First-principles data

Q: What does BEEF-vdW give for the neutral O vacancy (V_O) in OTi₃Zn (Cmcm) (relative to the pure elements, supercell of 30 atoms) (remark: doubtful: it includes the strain energy of another functional's geometry)?
A: The formation enthalpy is 5.81 eV.

Task: estimate the GGA-PBEsol result for IrNb₂Rh (P4/mmm).
Answer: mean density of states in a window of roughly ±0.4 eV centred on EF 0.816 states/eV per atom

Task: estimate the r²SCAN result for the Al₂As₄Ga₃Sb (010) surface (Cm) (8.2 Å thick film).
Answer: E_surf 0.70 J m⁻²

Task: estimate the r²SCAN result for the (10-10) surface of TaWCo4 (P-3m1) (8.1 Å film).
Answer: workfunction 4.39 eV

Q: What does r²SCAN give for RbSe₂V (Fddd)?
A: The mean density of states in a window of roughly ±0.4 eV centred on EF is 0.409 states/eV per atom, the spin polarization P close to the Fermi level is 87.26 % and the largest atomic spin magnetic moment is 1.898 Bohr magnetons.

Q: What does BEEF-vdW give for a thin (100)-oriented layer of In₃Ru (roughly 7 Å in thickness, outermost In sites occupied by Ga)?
A: The mean density of states in a window of roughly ±0.2 eV centred on EF is 0.345 states/eV per atom.

Q: What does MACE-MPA-0 (machine-learned potential) give for AgCoTe₂ (R-3m)?
A: The cell volume per atom is 24.6 Å3/atom.

Task: estimate the GGA-PBEsol result for Ga₅Sb₃Se₃ (Pmm2).
Answer: bulk modulus B0 34 GPa

Q: What does r²SCAN+SOC give for Zn substituting for Mg in Mg2Ag5Cu (Pbam) (1 in 8) (remark: doubtful: it includes the strain energy of another functional's geometry)?
A: The substitution energy is 0.42 eV.

Q: What does TASK give for neutral antisite In on the Pd sublattice (In_Pd) (next to 6 Au, 2 In and 4 Pd) in Au₅InPd₆ (Immm) (36 atoms/cell)?
A: The mean density of states in a window of roughly ±0.4 eV centred on EF is 0.283 states/eV per atom.

Q: What does HSE give for the (11-20) surface of ZrAuIn (P63/mmc) (4.8 Å film)?
A: The mean density of states in a window of roughly ±0.2 eV centred on EF is 0.834 states/eV per atom.

Q: What does optB88-vdW give for neutral antisite Zn on the Na sublattice (Zn_Na) in NaPZn (P6₃/mmc) (relative to the pure elements, supercell of 24 atoms) (remark: doubtful: it includes the strain energy of another functional's geometry)?
A: The formation enthalpy is 2.41 eV.